Computed values

Q: What does r²SCAN+rVV10 give for oxygen-deficient Al-doped rutile TiO2 (2 Ti-site Al and 1 O vacancy in 8 f.u.) (film orientation: (101), strain: 50% of that for lattice match to SnO2, configuration: lowest-energy found, space group: P1, axes: ideal rutile) (remark: not checked against measurements; undoped rutile TiO2 comes out much too soft; includes local shifts around the defects)?
A: The avg. Ti polar shift ∥ a is 0.059 Å, the polar displacement parallel to b averaged over titanium sites is 0.055 Å and the mean polar displacement Δ_Ti along c is 0.045 Å.

Q: What does r²SCAN+rVV10 give for a SrTiO3-based perovskite alloy with 1 La on the Sr sublattice and 1 Al on the Ti sublattice per 4 formula units (lowest-energy ordering found, film strained +2% biaxially in the (110) plane, symmetry P1, pseudocubic axes chosen so that a ≤ b) (remark: not checked against measurements; functionals disagree on how polar it is; for one orientation of the dopants; omits the quantum motion that keeps real SrTiO3 non-polar; includes local shifts around the defects)?
A: The avg. Ti polar shift ∥ a is 0.016 Å, the polar displacement parallel to b averaged over titanium sites is 0.038 Å and the mean polar displacement Δ_Ti along c is 0.007 Å.

Q: What does DFT-LDA give for rutile TiO2 with 1 Ca for Ti and 2 interstitial H in 16 formula units (lowest arrangement found, stress-free, space group P1, the ideal rutile cell's axes a ≤ b) (remark: not checked against measurements; the rutile cell can't hold a distortion that may lower it; undoped rutile TiO2 comes out much too soft; includes local shifts around the defects)?
A: The avg. Ti polar shift ∥ a is 0.001 Å, the polar displacement parallel to b averaged over titanium sites is 0.021 Å, the mean polar displacement Δ_Ti along c is 0.000 Å and the ionic polarisation (point-charge model, formal valences) is 4.4 μC/cm2.

Task: estimate the r²SCAN+rVV10 result for perovskite SrTiO3 with 1 La for Sr and 1 Na for Sr in 8 formula units (lowest arrangement found, stress-free, space group C2, pseudocubic axes a ≤ b ≤ c) (remark: not checked against measurements; functionals disagree on whether it's polar; omits the quantum motion that keeps real SrTiO3 non-polar; includes local shifts around the defects).
Answer: avg. Ti polar shift ∥ a 0.029 Å, polar displacement parallel to b averaged over titanium sites 0.029 Å and mean polar displacement Δ_Ti along c 0.000 Å

Q: What does DFT-LDA give for a rutile TiO2 supercell (8 formula units) containing 1 interstitial H plus 1 B substituting for Ti (lowest-energy configuration found, relaxed to zero stress, space group P1, parent rutile axes with a ≤ b) (remark: not checked against measurements; undoped rutile TiO2 comes out much too soft; includes local shifts around the defects)?
A: The avg. Ti polar shift ∥ a is 0.003 Å, the polar displacement parallel to b averaged over titanium sites is 0.032 Å and the mean polar displacement Δ_Ti along c is 0.068 Å.

Q: What does GGA-PBEsol give for rutile TiO2 with 2 Sc for Ti and 1 O vacancy in 8 formula units (lowest arrangement found, (110) film clamped to the lattice of MoO2, space group Cm, the ideal rutile cell's axes a ≤ b) (remark: not checked against measurements; for one orientation of the dopants; undoped rutile TiO2 comes out much too soft; includes local shifts around the defects)?
A: The avg. Ti polar shift ∥ a is 0.066 Å, the polar displacement parallel to b averaged over titanium sites is 0.108 Å, the mean polar displacement Δ_Ti along c is 0.000 Å and the ionic polarisation (point-charge model, formal valences) is 4.4 μC/cm2.

Q: What does GGA-PBEsol give for a rutile-based superlattice of TiO2 and SiO2 layered parallel to the (110) plane (2 and 2 cation planes in turn, stress-free, space group Pma2, the ideal rutile cell's axes a ≤ b) (remark: not checked against measurements; functionals disagree on whether it's polar; undoped rutile TiO2 comes out much too soft)?
A: The avg. Ti polar shift ∥ a is 0.000 Å, the polar displacement parallel to b averaged over titanium sites is 0.000 Å and the mean polar displacement Δ_Ti along c is 0.035 Å.

Task: estimate the r²SCAN+rVV10 result for perovskite-phase SrTiO3 with Ba occupying 3 of the Sr sites in 4 formula units (lowest arrangement found, (001) film clamped to the lattice of LaNiO3, space group P4mm, pseudocubic axes a ≤ b) (remark: not checked against measurements; for one orientation of the dopants; omits the quantum motion that keeps real SrTiO3 non-polar; includes local shifts around the defects).
Answer: avg. Ti polar shift ∥ a 0.000 Å, polar displacement parallel to b averaged over titanium sites 0.000 Å and mean polar displacement Δ_Ti along c 0.301 Å

Q: What does GGA-PBEsol give for perovskite-phase SrTiO3 with Hf occupying 1 of the Ti sites in 4 formula units (P1 phase, (111) thin film with 0% in-plane biaxial strain, axes a_pc ≤ b_pc ≤ c_pc) (remark: not checked against measurements; for one orientation of the dopants; omits the quantum motion that keeps real SrTiO3 non-polar; includes local shifts around the defects)?
A: The avg. Ti polar shift ∥ a is 0.050 Å, the polar displacement parallel to b averaged over titanium sites is 0.048 Å and the mean polar displacement Δ_Ti along c is 0.085 Å.

Q: What does GGA-PBEsol give for a rutile-based superlattice of TiO2 and ZrO2 layered parallel to the (101) plane (period of 1 + 1 cation planes, relaxed to zero stress, Pc symmetry, axes referred to ideal rutile) (remark: not checked against measurements; undoped rutile TiO2 comes out much too soft)?
A: The avg. Ti polar shift ∥ a is 0.141 Å, the polar displacement parallel to b averaged over titanium sites is 0.000 Å and the mean polar displacement Δ_Ti along c is 0.077 Å.

Task: estimate the GGA-PBEsol result for rutile TiO2 with 1 Be for Ti and 2 F for O in 8 formula units (lowest arrangement found, stress-free, space group Cm, the ideal rutile cell's axes a ≤ b) (remark: not checked against measurements; undoped rutile TiO2 comes out much too soft; includes local shifts around the defects).
Answer: avg. Ti polar shift ∥ a 0.053 Å, polar displacement parallel to b averaged over titanium sites 0.006 Å and mean polar displacement Δ_Ti along c 0.000 Å

Task: estimate the DFT-LDA result for perovskite-phase SrTiO3 with C occupying 1 of the Ti sites in 4 formula units (stress-free, space group P1, pseudocubic axes a ≤ b ≤ c) (remark: not checked against measurements; omits the quantum motion that keeps real SrTiO3 non-polar; includes local shifts around the defects).
Answer: avg. Ti polar shift ∥ a 0.100 Å, polar displacement parallel to b averaged over titanium sites 0.122 Å and mean polar displacement Δ_Ti along c 0.065 Å